DFT results

crystal & space group & system & functional & remark & electron band mass [m_e] & experiment \\
\hline
orthorhombic silica (SiO2) & Ima2 & +2.25% biaxial strain in the (100) plane, other dimensions held & r²SCAN & - & 0.62 & SiO2 (amorphous): electron mass 0.5 m_e (film, tunnelling effective mass, thermally grown thin oxide, Fowler-Nordheim tunnelling) \\
cubic Ca4Te3Se & Pm-3m & - & GGA-PBEsol & - & 0.34 & - \\
Y2CdS4 thiospinel & - & +0.5% biaxial strain in the (001) plane & r²SCAN & - & 0.26 & - \\
GaAl4P5 & Imm2 & +0.5% uniaxial strain along [010] & r²SCAN & doubtful & 0.34 & - \\
hexagonal gallium nitride & - & +2% biaxial strain in the (0001) plane, other dimensions held & AM05 & - & 0.15 & unstrained GaN (wurtzite, P63mc): electron mass 0.2 m_e (300 K) \\
MgZn2O3 & R3 & - & GGA-PBEsol & - & 0.22 & - \\
AlB3N4 & P-6m2 & - & LDA & - & 0.79 & - \\
trigonal InScO3 & P3m1 & on the lattice of YScO3 & LAK & - & 0.34 & - \\
rhombohedral YAlN2 & R-3m & - & r²SCAN & - & 0.34 & - \\
brannerite-type cadmium metavanadate & C2/m & +2% biaxial strain in the (010) plane & r²SCAN+rVV10 & - & 1.64 & - \\
CdZnSnGeO6 & R3 & +5.4% shear strain between [0001] and [1-100] & GGA-PBE & - & 0.19 & - \\
WMoS4 & R3m & +2.25% biaxial strain in the (0001) plane, other dimensions held & r²SCAN & - & 0.60 & - \\